Calculated properties

Calculations on Bi₃Sb₂Te₅ (R-3m, #166) (at 1.5 GPa) with PBEsol yield a near-Fermi-level density of states (DOS, window half-width ≈ 0.2 eV) of 0.534 states/eV per atom.
Calculations on Ta₆Co₆Ni (R-3m, #166) with PBE yield a lattice constant a of 4.878 Å and a lattice parameter c of 26.00 Å.